DFT results

At the r2SCAN+rVV10 level, ZnC₄H₂O₄·2H₂O (P2₁/c) shows a calculated minimum vertical gap between the valence and conduction bands of 3.22 eV.
At the HSE06 hybrid DFT level, thortveitite-type Ca₂As₂O₇ shows a calculated minimum vertical gap between the valence and conduction bands of 5.71 eV and a calculated band gap including spin-orbit coupling of 5.71 eV.